Calculated properties

| compound | symmetry | system | theory | energy of formation [eV] |
|---|---|---|---|---|
| W4SeTe7 | #156 | point defect Se_Te⁰ (site 6 of 7), 36-atom cell, from the pure elements | rVV10 | -0.7 |